[hybrid DFT (HSE06)] HfTi2AlN [Cmcm]: calculated E_g = 0.0 eV
[hybrid DFT (HSE06)] L12 VRh₃: calculated E_g = 0.0 eV
[hybrid DFT (HSE06)] Sr2MnZnO2SeS [P3m1], 1 + 1 superlattice: calculated E_g = 2.7 eV
[DFT (PBEsol)] ScInO3 [R3c]: calculated E_g = 2.9 eV
[B3LYP] Hg2ZnCdS4 [Cm], 1 + 1 superlattice: calculated E_g = 1.6 eV
[MGGAC] RhPt₂Ga₂ [Cmmm, #65]: calculated E_g = 0.0 eV
[hybrid DFT (HSE06)] PdPtAuZn [P4/mmm], 2 + 2 superlattice: calculated E_g = 0.0 eV
[r²SCAN+rVV10] SrCaCo₄Ga₄ [P2/c, #13], (2,2) superlattice (remark: doubtful: the gap is so narrow that the bands may be crossed or inverted): calculated E_g = 0.0 eV